Computed values

ZnAg$_2$SiO$_4$ in Pc, Zn 2p3/2 photoelectron line by HSE → BE relative to the VBM 1016.79 eV
monoclinic copper germanium sulfide in Cc, S 2p3/2 photoelectron line by HSE → BE relative to the VBM 161.74 eV
Li2SrGeS4 in I-42m, Ge 3d core level, reference: germanium, in space group 227 by r²SCAN → BE relative to the VBM 29.55 eV, XPS chemical shift 0.19 eV, core-level shift in the initial-state approximation -0.46 eV, final-state contribution to the core-level shift 0.66 eV
Nb$_2$Ba$_4$O$_9$ in P6$_3$/m, Nb 3d photoelectron line, reference: niobium, in space group 229 by r²SCAN → BE relative to the VBM 204.39 eV, XPS chemical shift 2.09 eV, core-level shift in the initial-state approximation 0.07 eV, final-state contribution to the core-level shift 2.02 eV
Bi$_2$GeO$_5$ in Cmc2$_1$, Bi 4f7/2 photoelectron line by HSE → BE relative to the VBM 155.28 eV
M-type lutetium tantalate in C2/c, Lu 4d5/2 photoelectron line by HSE → BE relative to the VBM 187.79 eV
AlHg$_2$AgSe$_4$ in I$\bar{4}$2m, Hg 4f photoelectron line, reference: mercury, in space group 166 by r²SCAN → BE relative to the VBM 99.51 eV, XPS chemical shift -0.39 eV, core-level shift in the initial-state approximation -0.98 eV, final-state contribution to the core-level shift 0.58 eV
CuMgP in P4/nmm, Mg 2p3/2 photoelectron line by HSE → BE relative to the VBM 50.74 eV
Cd$_7$MgTe$_8$ in F$\bar{4}$3m, Mg 2p photoelectron line, reference: magnesium, in space group 194 by r²SCAN → BE relative to the VBM 49.89 eV, XPS chemical shift 0.39 eV, core-level shift in the initial-state approximation -0.52 eV, final-state contribution to the core-level shift 0.91 eV
strontium zinc oxide (SrZnO$_2$) in Pnma, Zn 2p photoelectron line, reference: zinc, in space group 194 by r²SCAN → BE relative to the VBM 1020.00 eV, XPS chemical shift -1.80 eV, core-level shift in the initial-state approximation -3.68 eV, final-state contribution to the core-level shift 1.88 eV
LaNb7O19 in P321, Nb 3d core level, reference: niobium, in space group 229 by r²SCAN → BE relative to the VBM 205.01 eV, XPS chemical shift 2.71 eV, core-level shift in the initial-state approximation 1.17 eV, final-state contribution to the core-level shift 1.55 eV
Ca$_5$Ge$_3$O$_{11}$ in P$\bar{1}$, Ge 3d photoelectron line, reference: germanium, in space group 227 by r²SCAN → BE relative to the VBM 28.37 eV, XPS chemical shift -0.99 eV, core-level shift in the initial-state approximation -2.29 eV, final-state contribution to the core-level shift 1.30 eV
AgBaTeF in P4/nmm, Ag 3d photoelectron line, reference: silver, in space group 225 by r²SCAN → BE relative to the VBM 368.18 eV, XPS chemical shift -0.12 eV, core-level shift in the initial-state approximation -0.97 eV, final-state contribution to the core-level shift 0.85 eV
GdVO4 in I41/a, V 2p core level, reference: vanadium, in space group 229 by r²SCAN → BE relative to the VBM 514.40 eV, XPS chemical shift 2.30 eV, core-level shift in the initial-state approximation 0.51 eV, final-state contribution to the core-level shift 1.79 eV
hexagonal gallium telluride, Te 3d5/2 photoelectron line by HSE → BE relative to the VBM 569.93 eV
magnetoplumbite-type calcium hexaaluminate, Ca 2p3/2 photoelectron line by HSE → BE relative to the VBM 344.24 eV